Calculated properties

- Zr4CrCN4 in I4mm: SevenNet-l3i5 (machine-learned potential) (remark: without LO-TO splitting) maximum zone-center phonon frequency (no LO-TO splitting) 593 1/cm
- Bi4Sb2Se3 in P-3m1: MACE-MPA-0+D3(BJ) (machine-learned potential) (remark: without LO-TO splitting) maximum zone-center phonon frequency (no LO-TO splitting) 145 1/cm
- C10H6O6 in C2/c, at 3 GPa: HSE06+D3(BJ) (remark: without LO-TO splitting) maximum zone-center phonon frequency (no LO-TO splitting) 3352 1/cm
- CrGeO4 in P-421m: MACE-MPA-0 (machine-learned potential) (remark: without LO-TO splitting) maximum zone-center phonon frequency (no LO-TO splitting) 671 1/cm